Calculated properties

Calculations on an O vacancy (charge +1) in low-density amorphous structure of InGaZnO4 at 4.75 grams per cubic centimetre with LAK on r2SCAN geometries (remark: not checked against measurements; a learned potential made the glass; such forms are almost never the stable ones; some sites may ionize in a larger cell) yield a total In, Ga and H hyperfine broadening of the ESR signal (1σ), average of 33 sites of 279.2 mT, a lowest root-mean-square width of the overall ESR hyperfine envelope from In, Ga and H nuclei among 33 sites of 51.2 mT, a square root of the second central moment of the full In, Ga and H EPR hyperfine pattern, maximum over 33 sites of 711.4 mT and a 1σ variation in the total rms hyperfine broadening of the ESR spectrum by In, Ga and H nuclei over 33 sites of 177.0 mT.
With LAK on r2SCAN geometries, we obtain for an O vacancy with one H 3.4 Å away (charge 0; as H on metal; the missing O was bonded to 2 Ga and 1 Zn; the metals nearest to the vacant site are Ga at 1.3 Å, Ga at 2.0 Å, Zn at 2.6 Å, Zn at 3.1 Å and Zn at 3.4 Å) in a-In–Ga–Zn–O with cation ratio In:Ga:Zn = 1:1:2 (remark: not checked against measurements; a learned potential made the glass; this form is never the stable one in HSE06) a standard deviation of the complete electron paramagnetic resonance line shape from hyperfine coupling to indium, gallium and hydrogen nuclei of 46.9 mT, a standard deviation of the full EPR spectrum due to In, Ga and H hyperfine splittings excluding the largest-contributing nucleus of 18.0 mT and a spin-density participation ratio normalised to a cell of about 160 atoms of 0.051.
With HSE06 on r2SCAN geometries, we obtain for an O vacancy holding one H (charge 0; as H on metal; the missing O was bonded to 2 In and 1 Ga; nearest metals Ga at 1.6 Å, In at 1.7 Å, Ga at 3.3 Å, In at 3.4 Å and Zn at 3.5 Å) in a-In–Ga–Zn–O with cation ratio In:Ga:Zn = 2:1:2 (remark: not checked against measurements; a learned potential made the glass; it may ionize in a larger cell; this form is never the stable one in HSE06) a standard deviation of the complete electron paramagnetic resonance line shape from hyperfine coupling to indium, gallium and hydrogen nuclei of 664.8 mT, a standard deviation of the full EPR spectrum due to In, Ga and H hyperfine splittings excluding the largest-contributing nucleus of 11.5 mT and a spin-density participation ratio normalised to a cell of about 160 atoms of 0.026.